First-principles data

non-crystalline 82.9SiO2–11.5B2O3–4.3Na2O–1.3Al2O3 (mol%); r2SCAN+rVV10 (remark: a learned potential made the glass); average Born dynamical charge of aluminum: 2.60 e; average Born dynamical charge of boron: 2.20 e; average Born dynamical charge of sodium: 1.12 e; average Born dynamical charge of oxygen: -1.58 e; average Born dynamical charge of silicon: 3.19 e
non-crystalline 63HfO2·37ZrO2; r2SCAN+rVV10 (remark: a learned potential made the glass); average Born dynamical charge of hafnium: 5.05 e; average Born dynamical charge of oxygen: -2.54 e; average Born dynamical charge of zirconium: 5.16 e
amorphous Si70B23Ca7 oxynitride with 19% N; r2SCAN+rVV10 (remark: a learned potential made the glass; the cells have voids); average Born dynamical charge of boron: 2.12 e; average Born dynamical charge of calcium: 2.39 e; average Born dynamical charge of nitrogen: -2.00 e; average Born dynamical charge of oxygen: -1.69 e; average Born dynamical charge of silicon: 3.20 e
non-crystalline As14Se86; r2SCAN+rVV10 (remark: a learned potential made the glass); average Born dynamical charge of arsenic: 1.60 e; average Born dynamical charge of selenium: -0.26 e
non-crystalline 62Al2O3-38La2O3 (mol%); r2SCAN+rVV10 (remark: a learned potential made the glass); average Born dynamical charge of aluminum: 2.68 e; average Born dynamical charge of lanthanum: 3.96 e; average Born dynamical charge of oxygen: -2.11 e
amorphous Hf82Si13Y5 oxide; r2SCAN+rVV10 (remark: a learned potential made the glass); average Born dynamical charge of hafnium: 4.92 e; average Born dynamical charge of oxygen: -2.38 e; average Born dynamical charge of silicon: 3.54 e; average Born dynamical charge of yttrium: 3.95 e
non-crystalline As29Ge19Si11Se41; r2SCAN+rVV10 (remark: a learned potential made the glass); average Born dynamical charge of arsenic: 0.04 e; average Born dynamical charge of germanium: 1.88 e; average Born dynamical charge of selenium: -1.51 e; average Born dynamical charge of silicon: 2.27 e
non-crystalline Si36.36N37.66H25.97 (density 2.3 g/cm³); r2SCAN+rVV10 (remark: a learned potential made the glass); average Born dynamical charge of hydrogen: -0.43 e; average Born dynamical charge of nitrogen: -2.41 e; average Born dynamical charge of silicon: 2.78 e
amorphous Ge34Se66; r2SCAN+rVV10 (remark: a learned potential made the glass); average Born dynamical charge of germanium: 2.36 e; average Born dynamical charge of selenium: -1.22 e
non-crystalline 37.4Bi2O3-47.3TiO2-15.3Nb2O5 (mol%); r2SCAN+rVV10 (remark: a learned potential made the glass); average Born dynamical charge of bismuth: 4.42 e; average Born dynamical charge of niobium: 6.08 e; average Born dynamical charge of oxygen: -2.65 e; average Born dynamical charge of titanium: 5.09 e
non-crystalline 53.5Al2O3-21.9La2O3-24.6TiO2 (mol%); r2SCAN+rVV10 (remark: a learned potential made the glass); average Born dynamical charge of aluminum: 2.82 e; average Born dynamical charge of lanthanum: 4.07 e; average Born dynamical charge of oxygen: -2.11 e; average Born dynamical charge of titanium: 4.12 e
non-crystalline Si63N18H19 (density 2.310 g/cm³); r2SCAN+rVV10 (remark: a learned potential made the glass); average Born dynamical charge of hydrogen: -0.56 e; average Born dynamical charge of nitrogen: -3.09 e; average Born dynamical charge of silicon: 1.06 e
non-crystalline 30.7Al2O3-51HfO2-18.3SiO2 (mol%); r2SCAN+rVV10 (remark: a learned potential made the glass); average Born dynamical charge of aluminum: 2.94 e; average Born dynamical charge of hafnium: 4.70 e; average Born dynamical charge of oxygen: -2.09 e; average Born dynamical charge of silicon: 3.40 e
non-crystalline Sb35Ge15Se50; r2SCAN+rVV10 (remark: a learned potential made the glass); average Born dynamical charge of germanium: 2.24 e; average Born dynamical charge of antimony: 1.96 e; average Born dynamical charge of selenium: -2.08 e
non-crystalline Ge24As7Se40Te29; r2SCAN+rVV10 (remark: a learned potential made the glass); average Born dynamical charge of arsenic: 1.22 e; average Born dynamical charge of germanium: 2.35 e; average Born dynamical charge of selenium: -1.32 e; average Born dynamical charge of tellurium: -0.37 e
amorphous Al53Mg47 oxynitride with 9% N; r2SCAN+rVV10 (remark: a learned potential made the glass); average Born dynamical charge of aluminum: 2.55 e; average Born dynamical charge of magnesium: 1.97 e; average Born dynamical charge of nitrogen: -2.13 e; average Born dynamical charge of oxygen: -1.86 e